Calculated properties

At the rev-vdW-DF2//PBE0-D3(BJ) level, the gas-phase reaction CH2NCCH → CHCNCH + H shows an enthalpy of reaction at 298 K of 403.1 kJ/mol.